Calculated properties

According to DFT (r2SCAN), a (001)-oriented surface of AlGaMg [I41/amd] has a vacuum work function of 3.60 eV.

At the DFT (r2SCAN) level, a (22-1)-oriented surface of InAu2Ag2 [C2/c] shows a vacuum work function of 4.52 eV.